Simulation summary

Ga₂RuO₅ (C2/m)
functional: r2SCAN
net magnetization: 0.00 μ_B/atom

Pd₂O(SO₄) (P2/m)
functional: r2SCAN+rVV10
volumetric mass density: 5.48 g cm⁻³
energy relative to the most stable decomposition products: 27 meV atom⁻¹
cohesive energy (E_coh): 4.23 eV/atom
electronic DOS g(EF): 0.05 per eV per atom

Nd₁₃Co₁₈H₂₄ (P4/mmm)
functional: r2SCAN
atomic volume: 13.5 Å³/atom

TiFe₂GaC₂ (P6₃/mmc)
functional: PBEsol
formation enthalpy: -0.40 eV/atom